DFT results

* rock-salt lead sulphide, iridium-for-lead substitution (IrPb), in the growth that favours it most, with chemical potentials relative to the elements of 0 eV for Ir and -0.47 eV for Pb: r2SCAN+rVV10 with HSE06 band edges (remark: not checked against measurements) formation energy at the VBM for charge state +1 1.53 eV, formation energy at the VBM for charge state -1 3.55 eV, formation energy at the VBM for charge state -2 4.14 eV, formation energy at the VBM for charge state -3 4.74 eV, defect formation energy with EF halfway between the VBM and CBM 1.93 eV
* ceria (cerium(IV) oxide) (#225), boron-for-cerium substitution (BCe), with the pure elements as reservoirs: HSE (remark: a hybrid suits this metal reservoir poorly; not checked against measurements) formation energy at the VBM for charge state +1 6.10 eV
* tetragonal lead titanium oxide, lithium in an interstitial position (Liᵢ), in the growth that favours it most, with chemical potentials relative to the elements of -2.26 eV for Li: r2SCAN with HSE06 band edges + a hydrogenic model with r2SCAN's band mass (remark: a lower state may be missing; not checked against measurements) formation energy at the VBM for charge state 0 2.58 eV
* ordered Ga₀.₈₇₅Al₀.₁₂₅As (#216), palladium-for-aluminum substitution (PdAl), an ordered alloy, with the pure elements as reservoirs: HSE (remark: a lower state may be missing; a hybrid suits this metal reservoir poorly; not checked against measurements) formation energy at the VBM for charge state -2 4.14 eV
* ordered Ga₀.₅Al₀.₅Sb (#115), platinum-for-aluminum substitution (PtAl), an ordered alloy, in the growth that favours it most, with chemical potentials relative to the elements of -1.91 eV for Pt and -0.48 eV for Al: r2SCAN+rVV10 with HSE06 band edges (remark: the defect may not keep this charge in a larger cell; not checked against measurements) formation energy at the VBM for charge state -3 5.98 eV
* MgZn7Se8 (F-43m), Hf on Mg's site, an ordered alloy, in the growth that favours it most, with chemical potentials relative to the elements of -1.25 eV for Hf and -1.24 eV for Mg: r2SCAN with HSE06 band edges + a polaron self-interaction correction (remark: not checked against measurements) formation energy at the VBM for charge state +1 0.32 eV
* Al7BN8 (Cm), Sc on B's site, an ordered alloy, in the growth that favours it most, with chemical potentials relative to the elements of -1.98 eV for Sc and -0.37 eV for B: r2SCAN with HSE06 band edges (remark: the host itself is unstable; the chemical potentials are unsure; not converged with the cell's size; not checked against measurements) formation energy at the VBM for charge state 0 -1.55 eV, defect formation energy with EF halfway between the VBM and CBM -1.55 eV
* MgZnO2 (Pmc21), P on O's site, an ordered alloy, on the 2a site with 2 Mg + 2 Zn neighbours at a mean 1.98 Å, in the growth that favours it most, with chemical potentials relative to the elements of -1.41 eV for P and -3.28 eV for O: r2SCAN with HSE06 band edges (remark: the host itself is unstable; the chemical potentials are unsure; not checked against measurements) formation energy at the VBM for charge state +2 0.76 eV, formation energy at the VBM for charge state +1 2.45 eV, formation energy at the VBM for charge state 0 4.36 eV, formation energy at the VBM for charge state -1 7.18 eV, defect formation energy with EF halfway between the VBM and CBM 4.36 eV